LAK on r2SCAN geometries gives an O atom (bonded to 1 In and 2 Ga; 2.92 Å from the defect) at an O vacancy holding two H (charge 0; as two H on metals; the missing O was bonded to 1 In, 1 Ga and 1 Zn; nearest metals Ga at 1.7 Å, Zn at 2.1 Å, In at 2.3 Å, Ga at 3.3 Å and Ga at 3.7 Å) in a-In–Ga–Zn–O with cation ratio In:Ga:Zn = 1:4:1 (remark: such values missed their lab check; a learned potential made the glass) a quadrupole coupling C_Q of ¹⁷O of 5.62 MHz. HSE06 on r2SCAN geometries gives an O atom (bonded to 3 In and 1 Zn at 1.95 to 2.22 Å) in amorphous In-Zn mixed oxide with a molar In-to-Zn ratio of 1:1 (pristine, quenched model 7) (remark: such values missed their lab check; a learned potential made the glass) a quadrupole coupling C_Q of ¹⁷O of 3.33 MHz.